Computed values

| Compound | Symmetry | Functional | Intraband plasma frequency [eV] |
|---|---|---|---|
| scandium hafnium sulfide (Sc2HfS4) | #12 | r²SCAN, from the optical spectrum | 4.28 |
| C6FK2 | #164 | r²SCAN, from the optical spectrum | 4.12 |